compound & space group & theory & remark & E$_{mix}$ (ref. PtSiS and PtSnS, both Pca21) [meV per atom] \\
\hline
Pt4SnSi3S4 & P1 & LAK & doubtful: it includes the strain energy of another functional's geometry & 37.25 \\